DFT results

Compound  Space group  Case  Theory  Remark  Result
Cu$_{4}$Ni  I4/m  -  r2SCAN+rVV10  -  density of states within about 0.2 eV of the Fermi level 0.404 states/eV per atom
BaAlAgGe2  I-4m2  -  HISS+SOC  -  density of states within about 0.2 eV of the Fermi level 0.155 states/eV per atom
Bi2TeS  R3m  -  OFR2  -  density of states within about 0.2 eV of the Fermi level 0.453 states/eV per atom; mean Fermi velocity 6.828 10⁵ m/s
KFePb2O6  R3  -  optPBE-vdW  not the ground state  density of states within about 0.2 eV of the Fermi level 0.231 states/eV per atom; spin polarisation near the Fermi level 15.20 %; largest spin moment on one atom 2.138 μB
In$_{2}$Rh$_{2}$Sn  P-3m1  under biaxial strain of +3% in the (0001) plane, other dimensions fixed  mBEEF  -  density of states within about 0.2 eV of the Fermi level 0.468 states/eV per atom; energy relative to the unstrained cell 31.05 meV/atom; mean in-plane stress, positive in tension 8.582 GPa
ordered Nb$_{2}$CSe$_{0.5}$S$_{0.5}$Te  Cm  +1% biaxial strain parallel to (100)  HSE06+D3(BJ)  doubtful  density of states within about 0.2 eV of the Fermi level 0.115 states/eV per atom
Ag$_{4}$CaZn  F-43m  -  r2SCAN-L  -  density of states within about 0.2 eV of the Fermi level 0.485 states/eV per atom
Lu2In2S  R-3m  on the lattice of Sc2In2S  HISS  -  density of states within about 0.2 eV of the Fermi level 0.406 states/eV per atom
BCRb  P6$_{3}$/mmc  -  LDA  -  density of states within about 0.2 eV of the Fermi level 0.088 states/eV per atom; shear modulus (Hill average) 97.05 GPa; Young's modulus (Hill average) 233.0 GPa; elastic constant C11 388.5 GPa; elastic constant C12 85.79 GPa; elastic constant C13 4.96 GPa
Na$_{2}$PbSb$_{2}$  Ibam  -  PBEsol  -  density of states within about 0.2 eV of the Fermi level 0.345 states/eV per atom
CoNiSi$_{2}$Zr  I-4m2  -  r2SCAN  -  density of states within about 0.2 eV of the Fermi level 0.388 states/eV per atom; spin polarisation near the Fermi level 7.77 %; largest spin moment on one atom 0.984 μB
AlW$_{5}$  P4/mmm  cell parameters taken from Cr$_{5}$Al  WC  -  density of states within about 0.2 eV of the Fermi level 0.717 states/eV per atom
Pt$_{8}$Ta  I4/mmm  uniaxial [100] strain of +1.6%, laterally clamped  r2SCAN+D3(BJ)-ATM  -  density of states within about 0.2 eV of the Fermi level 0.834 states/eV per atom; energy relative to the unstrained cell 4.521 meV/atom; uniaxial stress, positive in tension 5.746 GPa
Rh$_{6}$VW  P-6m2  -  r2SCAN+SOC  -  density of states within about 0.2 eV of the Fermi level 0.628 states/eV per atom
TeTi$_{3}$  Pm-3n  -  HSE12s  -  density of states within about 0.2 eV of the Fermi level 1.272 states/eV per atom
AlCuTa  Imma  -  optB88-vdW  -  density of states within about 0.2 eV of the Fermi level 0.527 states/eV per atom
AlMo$_{2}$Rh  Pmm2  -  r2SCAN  -  density of states within about 0.2 eV of the Fermi level 0.571 states/eV per atom; mean Fermi velocity 3.853 10⁵ m/s; Drude plasma energy (mean over directions) 4.639 eV; resistivity times mean free path, ρλ (mean over directions) 11.60 10⁻¹⁶ Ω m²
CuHfNbTa  F-43m  -  r2SCAN  -  density of states within about 0.2 eV of the Fermi level 0.795 states/eV per atom; mean Fermi velocity 3.583 10⁵ m/s; Drude plasma energy (mean over directions) 4.704 eV; resistivity times mean free path, ρλ (mean over directions) 9.706 10⁻¹⁶ Ω m²
Mg2Sc6C  Fm-3m  on the lattice of Mg2Sc6O  MS1  -  density of states within about 0.2 eV of the Fermi level 0.964 states/eV per atom
AuBaSi  P6$_{3}$/mmc  -  HSE06  -  density of states within about 0.2 eV of the Fermi level 0.624 states/eV per atom
Al$_{2}$Y  P6/mmm  -2% biaxial strain parallel to (0001)  HSE06  -  density of states within about 0.2 eV of the Fermi level 0.330 states/eV per atom; mean Fermi velocity 7.189 10⁵ m/s; mean in-plane stress, positive in tension -4.220 GPa
AlMg$_{3}$Sc$_{3}$Zn$_{2}$  P-62m  cell parameters taken from Mg$_{3}$Y$_{3}$Zn$_{2}$Al  AM05  doubtful: it relaxed to a cell whose proportions differ from the given one's by over 8%  density of states within about 0.2 eV of the Fermi level 0.780 states/eV per atom
RuTa$_{5}$  Cmmm  under uniaxial strain of +1.5% in the [100] direction  HSE06  -  density of states within about 0.2 eV of the Fermi level 0.657 states/eV per atom; energy relative to the unstrained cell 1.853 meV/atom; uniaxial stress, positive in tension 2.406 GPa
CGeSi$_{6}$  Amm2  -  MS2  -  density of states within about 0.2 eV of the Fermi level 0.049 states/eV per atom